* an adatom of H on free-standing monolayer WSi2N4: HSE06 (remark: such values missed their lab check) (1−/1+) transition level above the valence band 1.14 eV, (1−/1+) transition level below the conduction band 1.50 eV, (+1/-1) charge transition level relative to the vacuum level -4.34 eV
* MgAl2O4 spinel in Fd-3m, K on Mg's site: r2SCAN with HSE06 band edges + a polaron self-interaction correction (remark: the host's gap may be too narrow; this method missed its lab check) (1−/0) acceptor level above the valence band 2.45 eV, (1−/0) acceptor level below the conduction band 4.73 eV
* excess Co atom in non-crystalline ZrSiO4, energetically preferred site of each cell, arithmetic mean over cells: r2SCAN+rVV10 on r2SCAN geometries (remark: not checked against measurements; a learned potential made the glass) (2+/3+) triple donor level above the valence band 0.40 eV, (1+/2+) double donor level above the valence band 2.75 eV
* monoclinic ZrO2 in No. 14, nitrogen-for-oxygen substitution neighboring an yttrium-for-zirconium substitution, minimum-energy configuration at every charge state: DD-r2SCAN (remark: its two charges lie on unlike sites or axes; not checked against measurements) (3+/4+) transition level above the valence band 1.06 eV, shift per unit pressure of the (+4/+3) defect level measured from the valence band edge, ET − EV -27 meV/GPa, d(EC − ET)/dp, +4/+3 level 29 meV/GPa
* Si2CN4 in Aea2, Li on C's site: r2SCAN with HSE06 band edges (remark: the host's gap may be too narrow) (1+/2+) double donor level above the valence band 2.09 eV, (1+/2+) double donor level below the conduction band 3.68 eV, (0/1+) donor level above the valence band 2.86 eV, (0/1+) donor level below the conduction band 2.91 eV
* α-Al2O3 in R-3c, C on O's site next to Ge on Al's site, in its lowest form at each charge: r2SCAN (remark: not checked against measurements) (0/1+) donor level above the valence band 2.00 eV, shift per unit pressure of the (+1/0) defect level measured from the valence band edge, ET − EV 1 meV/GPa, d(EC − ET)/dp, +1/0 level 49 meV/GPa
* monoclinic HfO2 in P21/c, W on Hf's site next to interstitial H, net spin 2 μB at charge +1 and 1 μB at charge 0, in a metastable form at charge +1: DD-r2SCAN (0/1+) donor level above the valence band 3.95 eV, (0/1+) donor level below the conduction band 2.63 eV
* Zn4SeS3 in No. 215, gallium-for-zinc substitution, alloy with an ordered atomic arrangement: DD-RSH-CAM (remark: this method missed its lab check) (1−/1+) transition level above the valence band 3.37 eV, (1−/1+) transition level below the conduction band 0.33 eV
* InGaZnO4 in No. 10, fluorine-for-oxygen substitution neighboring fluorine at an interstitial site, no cation disorder, O site with first shell of 2 Ga + 2 Zn at mean distance 1.99 Å, net spin moment 1 μB in charge state +1 and 0 μB in charge state 0: DD-r2SCAN (0/1+) donor level above the valence band 1.07 eV, (0/1+) donor level below the conduction band 3.01 eV
* galena (PbS) in No. 225, chlorine-for-sulfur substitution: DD-RSH-CAM + a hydrogenic model with r2SCAN's band mass (remark: spin-orbit coupling matters here, and is left out; this method missed its lab check) (0/1+) donor level above the valence band 0.59 eV, (0/1+) donor level below the conduction band 0.00 eV
* MgZnSe2 in No. 115, arsenic-for-magnesium substitution, alloy with an ordered atomic arrangement: r2SCAN+rVV10 with HSE06 band edges (remark: the host's gap may be too narrow) (1+/2+) double donor level above the valence band 0.36 eV, (1+/2+) double donor level below the conduction band 2.58 eV, (0/1+) donor level above the valence band 1.95 eV, (0/1+) donor level below the conduction band 0.99 eV, (1−/0) acceptor level above the valence band 2.48 eV, (1−/0) acceptor level below the conduction band 0.46 eV
* excess Rh atom in non-crystalline GeO2, energetically preferred site of each cell, arithmetic mean over cells: r2SCAN (remark: not checked against measurements; a learned potential made the glass) (2+/3+) triple donor level above the valence band 0.27 eV, (1+/2+) double donor level above the valence band 1.43 eV, (0/1+) donor level above the valence band 2.46 eV, (1−/0) acceptor level above the valence band 3.44 eV
* Al4Sb3As in P-43m, Te on As's site, an ordered alloy: DD-RSH-CAM + a hydrogenic model with r2SCAN's band mass (remark: spin-orbit coupling matters here, and is left out; this method missed its lab check) (0/1+) donor level above the valence band 1.45 eV, (0/1+) donor level below the conduction band 0.02 eV
* BiSbTe3 in No. 10, cobalt-for-antimony substitution, alloy with an ordered atomic arrangement: r2SCAN+rVV10 with HSE06 band edges (remark: an unsure finite-size correction; spin-orbit coupling matters here, and is left out; less sure for a partly filled d or f shell; this method missed its lab check) (1−/0) acceptor level above the valence band 0.03 eV, (1−/0) acceptor level below the conduction band 0.57 eV
* bixbyite In2O3, nitrogen-for-oxygen substitution, μ_tot(q = +2) = 1 μB, μ_tot(q = +1) = 0 μB: DD-r2SCAN (remark: one charge is never the lowest (negative U)) (1+/2+) double donor level above the valence band 2.07 eV, (1+/2+) double donor level below the conduction band 1.45 eV
* zircon-type HfSiO4, ruthenium-for-silicon substitution: r2SCAN with HSE06 band edges (remark: less sure for a partly filled d or f shell; the host's gap may be too narrow) (1+/2+) double donor level above the valence band 1.64 eV, (1+/2+) double donor level below the conduction band 5.60 eV
* w-AlN, cobalt-for-aluminum substitution, μ_tot(q = +1) = 5 μB, μ_tot(q = 0) = 4 μB: HSE06 (0/1+) donor level above the valence band 0.56 eV, (0/1+) donor level below the conduction band 5.03 eV
* HfZrO4 in No. 7, nitrogen-for-oxygen substitution neighboring a tungsten-for-hafnium substitution, atomically ordered alloy, global-minimum geometry for each charge state q: DD-r2SCAN (remark: its two charges lie on unlike sites or axes; not checked against measurements) (1−/0) acceptor level above the valence band 4.39 eV, shift per unit pressure of the (0/-1) defect level measured from the valence band edge, ET − EV -7 meV/GPa, d(EC − ET)/dp, 0/-1 level 21 meV/GPa
* zinc-blende GaAs, tin-for-arsenic substitution, μ_tot(q = 0) = 1 μB, μ_tot(q = -1) = 0 μB: HISS (remark: this method missed its lab check) (1−/0) acceptor level above the valence band 0.30 eV, (1−/0) acceptor level below the conduction band 1.42 eV; vs experiment: GaAs (F-43m): defect level above the valence band = 171 meV (for Sn, acceptor, As site), defect level above the valence band = 0.17 eV (for Sn, acceptor, on As site)
* rhombohedral LaAlO3 in No. 167, ruthenium-for-lanthanum substitution: r2SCAN with HSE06 band edges (remark: less sure for a partly filled d or f shell; r2SCAN misplaces the host's 4f levels; a charge may not be stable; the host's gap may be too narrow) (3−/2−) triple acceptor level above the valence band 5.19 eV, (3−/2−) triple acceptor level below the conduction band 0.12 eV
* zircon (ZrSiO4), nitrogen-for-oxygen substitution, net spin moment: 2 μB for charge +3, 1 μB for charge +2, metastable defect configuration for charge +2: DD-r2SCAN (remark: one charge is never the lowest (negative U); the same atoms are lower as another defect) (2+/3+) triple donor level above the valence band 2.42 eV, (2+/3+) triple donor level below the conduction band 5.26 eV
* vanadium on Mo's site beside O on Se's site in free-standing monolayer 2H-MoSe2: r2SCAN+rVV10 (remark: such values missed their lab check) (0/1+) donor level above the valence band -0.29 eV, (0/1+) donor level below the conduction band 1.86 eV, (+1/0) charge transition level relative to the vacuum level -5.87 eV, (1−/0) acceptor level above the valence band 0.60 eV, (1−/0) acceptor level below the conduction band 0.97 eV, (0/-1) charge transition level relative to the vacuum level -4.98 eV
* substitutional defect Zn_Se in an unsupported 2H-WSe2 sheet one monolayer thick: HSE06 (remark: such values missed their lab check) (2−/1−) double acceptor level above the valence band 2.47 eV, (2−/1−) double acceptor level below the conduction band -0.39 eV, (-1/-2) charge transition level relative to the vacuum level -3.00 eV
* hexagonal La2O3 in No. 164, manganese at an interstitial site: r2SCAN with HSE06 band edges (remark: a lower state may be missing; less sure for a partly filled d or f shell; r2SCAN misplaces the host's 4f levels; the host's gap may be too narrow) (2+/3+) triple donor level above the valence band 2.15 eV, (2+/3+) triple donor level below the conduction band 3.13 eV, (1+/2+) double donor level above the valence band 3.80 eV, (1+/2+) double donor level below the conduction band 1.49 eV, (1−/1+) transition level above the valence band 4.28 eV, (1−/1+) transition level below the conduction band 1.01 eV
* diamond cubic Si, germanium on a lattice site neighboring nitrogen on a lattice site, μ_tot(q = 0) = 1 μB, μ_tot(q = -1) = 0 μB: HISS (remark: this method missed its lab check) (1−/0) acceptor level above the valence band 1.16 eV, (1−/0) acceptor level below the conduction band 0.27 eV
* free-standing hexagonal BN monolayer with one B atom replaced by Co: HSE06 (remark: such values missed their lab check) (0/1+) donor level above the valence band -0.41 eV, (+1/0) charge transition level relative to the vacuum level -6.98 eV, (1−/0) acceptor level above the valence band 3.15 eV, (0/-1) charge transition level relative to the vacuum level -3.42 eV
* diamond-cubic Ge in Fd-3m, vacancy of Ge next to a vacancy of Ge, in its lowest form at each charge: HSE06 (remark: the spin is unsure) (3−/2−) triple acceptor level above the valence band 0.63 eV, shift per unit pressure of the (-2/-3) defect level measured from the valence band edge, ET − EV 7 meV/GPa, d(EC − ET)/dp, -2/-3 level 43 meV/GPa
* 4H-SiC in No. 186, vanadium-for-silicon substitution neighboring a vacant carbon site, on the hexagonal C and hexagonal Si sites, net moment 1 μB at charge 0 and 0 μB at charge -1: r2SCAN (remark: the spin is unsure; this method missed its lab check) (1−/0) acceptor level above the valence band 1.27 eV, (1−/0) acceptor level below the conduction band 1.33 eV
* diamond (C), tungsten on a lattice site, μ_tot(q = 0) = 2 μB, μ_tot(q = -1) = 1 μB: r2SCAN (remark: this method missed its lab check) (1−/0) acceptor level above the valence band 3.74 eV, (1−/0) acceptor level below the conduction band 0.62 eV
* β-YF3, phosphorus at an interstitial site: r2SCAN with HSE06 band edges (remark: a lower state may be missing; the host's gap may be too narrow) (0/1+) donor level above the valence band 5.46 eV, (0/1+) donor level below the conduction band 4.80 eV, (1−/0) acceptor level above the valence band 6.17 eV, (1−/0) acceptor level below the conduction band 4.09 eV, (3−/1−) transition level above the valence band 7.43 eV, (3−/1−) transition level below the conduction band 2.83 eV
* GaAlSb2 in P-4m2, Cu on Al's site, an ordered alloy: r2SCAN+rVV10 with HSE06 band edges (remark: spin-orbit coupling matters here, and is left out; less sure for a partly filled d or f shell; a charge may not be stable; this method missed its lab check) (2−/1−) double acceptor level above the valence band 0.40 eV, (2−/1−) double acceptor level below the conduction band 0.69 eV
* zinc-blende ZnSe in F-43m, Cr on Zn's site, net spin 4 μB at charge 0 and 5 μB at charge -1: HSE06 (1−/0) acceptor level above the valence band 2.14 eV, (1−/0) acceptor level below the conduction band 0.28 eV; vs experiment: ZnSe (F-43m): defect level above the valence band = 2.1 eV (for Cr, acceptor (-/0), substitutional on cation site), defect level above the valence band = 2.26 eV (for Cr, acceptor (-/0), substitutional on cation site)